{"formula": "Fe3Rh2Ga3", "sg": "R3m", "xc": "DFT-r2SCAN", "remark": "the magnetic order is undecided", "net magnetic moment [μB per atom]": 0.0}
{"formula": "Cmcm LaRh(010) on Pbam Ca2SnO4(010)", "xc": "r2SCAN+rVV10", "shortest distance across [Å]": 2.24, "interface dipole [eV]": -1.71}
{"formula": "double-layer Hf5P2Te4", "xc": "r2SCAN+rVV10", "remark": "this method failed a lab check: work of separation", "work of separation [J/m²]": 0.375}
{"formula": "InP/Hg0.25Cd0.75S on InP(110)", "xc": "HSE06 + spin-orbit coupling", "hole barrier from the first layer into the second [eV]": 0.708, "calculated first layer's gap [eV]": 1.38, "calculated second layer's gap [eV]": 1.60}
{"formula": "Ag(111) on Na2O(110) (antifluorite structure)", "xc": "r2SCAN+rVV10", "spacing [Å]": 2.53}
{"formula": "Fm-3m Cs2PtCl6(100) on Fm-3m LiCl(100)", "xc": "r2SCAN+rVV10 with HSE06 band edges", "valence offset (film less substrate) [eV]": 1.12, "conduction offset (film less substrate) [eV]": -3.62}
{"formula": "Pnma Sr3GeO(010) on C2/c LuNbO4(010)", "xc": "r2SCAN+rVV10", "work of separation [J/m²]": 1.05, "shortest distance across [Å]": 2.15, "interface dipole [eV]": -1.58}
{"formula": "Ag2BaS2(0001) (P-3m1) on top of PbSe(111) (Fm-3m)", "xc": "r2SCAN+rVV10", "work of separation [J/m²]": 0.802, "shortest distance across [Å]": 2.63, "interface dipole [eV]": 0.330}
{"formula": "SrS(100) (Fm-3m) on top of GaP(110) (F-43m)", "xc": "r2SCAN+rVV10", "work of separation [J/m²]": 0.384, "shortest distance across [Å]": 2.38, "interface dipole [eV]": -1.12}
{"formula": "monolayer MoS2 on Zn(0001)", "xc": "r2SCAN+rVV10", "unrelaxed work of separation [J/m²]": 0.449, "spacing [Å]": 3.12, "work function of the contact [eV]": 4.37, "change of vacuum level on adding the sheet [eV]": 0.299}
{"formula": "Ru7B3(0001) (P63mc) on top of Al(111) (Fm-3m)", "xc": "r2SCAN+rVV10", "work of separation [J/m²]": 4.93, "shortest distance across [Å]": 2.42, "contact potential [eV]": 0.579}
{"formula": "film of TiRu(100) (Pm-3m) on Bi2Al4O9(010) (Pbam)", "xc": "r2SCAN+rVV10 with HSE06 band edges", "remark": "this method failed a lab check: a barrier's change between two metals on one substrate", "electron barrier [eV]": 0.677, "hole barrier [eV]": 3.18}